First-principles data

ordered Sn₀.₅Ge₀.₂₅Si₀.₂₅ [P3m1]; LAK; lowest optical phonon at the zone centre (negative if imaginary) 48.90 cm⁻¹